| Compound | Theory | Result |
|---|---|---|
| substitutional sulfur impurity at the amorphous-Ti0.33Si0.67-on-Si contact (sample 1, atomic plane 1, Si site 1, first shell of 2 Ti and 3 Si) | HSE06 + spin-orbit coupling | segregation energy from the bulk -1.60 eV; shift of the electron barrier -0.262 eV |
| In substituting for Si in plane 2 (site 2, 4 Si neighbors) at the a-Ti0.50Si0.50/Si interface, sample 19 | PET-MAD (a learned potential, unrelaxed) | segregation energy from the bulk -0.611 eV |
| interstitial Ga in the amorphous film of an a-Ti0.50Si0.50/Si contact (site 1, 2 Ti and 8 Si neighbors, sample 10) | r2SCAN (VASP, relaxed) | segregation energy from the bulk -0.501 eV; shift of the electron barrier 0.0303 eV; volume added by the dopant 4.26 Å³ |
| S at void site 2 (neighbors: 1 Ti, 4 Ge, 1 Si) in the film of an a-Ti0.50(Si,Ge)0.50/Si0.5Ge0.5 contact (wide sample 3) | PET-MAD (a learned potential, unrelaxed) | segregation energy from the bulk 0.386 eV |
| As dopant occupying Si site 8 in the film of an a-Ti0.50(Si,Ge)0.50-on-Si0.5Ge0.5 contact (coordination 3 Ti + 1 Ge + 1 Si, sample 7) | r2SCAN (VASP, relaxed) | segregation energy from the bulk -1.33 eV; shift of the electron barrier -0.0921 eV; volume added by the dopant 1.54 Å³ |
| interstitial Sb in the amorphous film of an a-Zr0.50Si0.50/Si contact (site 2, 4 Zr and 5 Si neighbors, sample 2) | r2SCAN (VASP, relaxed) | segregation energy from the bulk -1.14 eV; shift of the electron barrier -0.00395 eV; volume added by the dopant 19.5 Å³ |
| B substituting for Si in plane 2 (site 2, 4 Si neighbors) at the a-Ti0.50Si0.50/Si interface, sample 10 | PET-MAD (a learned potential, unrelaxed) | segregation energy from the bulk -0.00696 eV |
| a-Ti0.33(Si,Ge)0.67/Si0.5Ge0.5 (contact sample 2, dopant: P on Ge, plane 4, site 4, NN: 1 Ge, 3 Si) | HSE06 (VASP, unrelaxed) | segregation energy from the bulk -0.538 eV; shift of the electron barrier -1.06 eV |